DFT results

- cubic Sc6Sn2N [Fm-3m, No. 225], (111) surface, 15.4 Å thick: r²SCAN surface energy 1.17 J/m²
- LaRhGa [P-62m], (10-10) surface, 12.3 Å film: MS-PBEl (remark: doubtful: it includes the strain energy of another functional's geometry) surface energy 1.08 J/m²
- tetragonal Pd2CuAl [I4/mmm, No. 139], (100) surface, 6.0 Å thick: r²SCAN surface energy 1.67 J/m²
- orthorhombic ordered InAs0.4Sb0.6 [Imm2, No. 44], (010) surface, 11.2 Å thick: GGA-PBEsol surface energy 0.44 J/m²
- rhombohedral RhCu5 [R32, No. 155], (10-10) surface, 3.8 Å thick: HSE (remark: doubtful: it includes the strain energy of another functional's geometry) surface energy 1.67 J/m²
- rhombohedral ScZr2Rh4Zn [R-3m, No. 166], (11-20) surface, 11.2 Å thick: vdW-DF-cx (remark: doubtful: it includes the strain energy of another functional's geometry) surface energy 2.09 J/m²
- trigonal SrAu2AgZn2 [P-3m1, No. 164], (11-20) surface, 8.9 Å thick: GGA-PBEsol surface energy 0.96 J/m²
- tetragonal Fe3S [I-4, No. 82], (100) surface, 8.9 Å thick: PET-OMat-S (machine-learned potential) surface energy 1.02 J/m²
- tetragonal Zr3Pd2In [P4/mmm, No. 123], (110) surface, 4.4 Å thick: HSE (remark: doubtful: it includes the strain energy of another functional's geometry) surface energy 1.42 J/m²
- monoclinic Y2PdGe [P21/m, No. 11], (010) surface, 12.8 Å thick: GGA-PBEsol surface energy 1.36 J/m²
- Hf2PdCu [P4/mmm], (110) surface, 9.2 Å film: rev-vdW-DF2 (remark: doubtful: it includes the strain energy of another functional's geometry) surface energy 1.91 J/m²
- rhombohedral Hf2CSb [R-3m, No. 166], (11-20) surface, 8.5 Å thick: r²SCAN surface energy 1.72 J/m²
- monoclinic TaPt3Ni [C2/c, No. 15], (001) surface, 8.9 Å thick: PET-OMat-S (machine-learned potential) surface energy 1.87 J/m²
- tetragonal ordered Hf1.5Zr0.5Rh [P4/mmm, No. 123], (110) surface, 9.2 Å thick: GGA-PBEsol surface energy 1.78 J/m²
- La2RuSi [R3m], (11-20) surface, 6.3 Å film: r2SCAN+SOC (remark: doubtful: it includes the strain energy of another functional's geometry) surface energy 0.97 J/m²
- tetragonal Sc2RhZn [P4/mmm, No. 123], (110) surface, 9.1 Å thick: r²SCAN surface energy 1.43 J/m²
- trigonal Mg2HgZnS4 [P3m1, No. 156], (11-20) surface, 6.0 Å thick: r²SCAN surface energy 0.51 J/m²
- monoclinic Ag2SiTe3 [P21/c, No. 14], (010) surface, 10.9 Å thick: optB88-vdW (remark: doubtful: it includes the strain energy of another functional's geometry) surface energy 0.32 J/m²
- orthorhombic AlBP2 [Pmn21, No. 31], (100) surface, 12.1 Å thick: SCAN+rVV10 (remark: doubtful: it includes the strain energy of another functional's geometry) surface energy 0.71 J/m²
- monoclinic AgZnInTe3 [Cm, No. 8], (010) surface, 4.5 Å thick: GGA-PBEsol surface energy 0.26 J/m²
- Sr2Mg6Zn3 [P-62m], (10-10) surface, 14.7 Å film: WC (remark: doubtful: it includes the strain energy of another functional's geometry) surface energy 0.87 J/m²
- Ga2AlAs3 [C2], (100) surface, 18.0 Å film: rSCAN (remark: doubtful: it includes the strain energy of another functional's geometry) surface energy 0.80 J/m²
- tetragonal Y5PtS4 [I4/mmm, No. 139], (100) surface, 3.9 Å thick: r2SCAN+SOC (remark: doubtful: it includes the strain energy of another functional's geometry) surface energy 1.21 J/m²
- tetragonal TiNb4C4 [I4/m, No. 87], (001) surface, 8.9 Å thick: vdW-DF3-opt1 surface energy 2.08 J/m²
- tetragonal K2HgGeSe4 [I-42m, No. 121], (100) surface, 4.0 Å thick: PET-OMat-S+D3(BJ) (machine-learned potential) surface energy 0.35 J/m²
- MnRh3Ga2 [P-3m1], (11-20) surface, 4.2 Å film: HSE (remark: doubtful: it includes the strain energy of another functional's geometry) surface energy 1.93 J/m²
- orthorhombic V3W3Cr2 [Immm, No. 71], (010) surface, 6.4 Å thick: HSE (remark: doubtful: it includes the strain energy of another functional's geometry) surface energy 3.56 J/m²
- tetragonal FeCo8 [I4/mmm, No. 139], (100) surface, 14.8 Å thick: HSE (remark: doubtful: it includes the strain energy of another functional's geometry) surface energy 2.45 J/m²
- hexagonal La2Rh3Ge [P63/mmc, No. 194], (10-10) surface, 14.6 Å thick: r²SCAN surface energy 1.26 J/m²
- tetragonal CrSnO4 [I-4m2, No. 119], (100) surface, 7.6 Å thick: HSE (remark: doubtful: it includes the strain energy of another functional's geometry) surface energy 0.71 J/m²
- rhombohedral MnFe2Ni2 [R-3m, No. 166], (0001) surface, 12.0 Å thick: LDA (remark: doubtful: it includes the strain energy of another functional's geometry) surface energy 2.73 J/m²
- heterogenite (HCoO2) [R-3m, No. 166], (10-10) surface, 5.8 Å thick: r2SCAN+rVV10 surface energy 3.04 J/m²